| compound | symmetry | method | energy spacing of the two uppermost valence bands [eV] |
|---|---|---|---|
| Cu2SnCl6 | #146 | r²SCAN+rVV10 | 0.00 |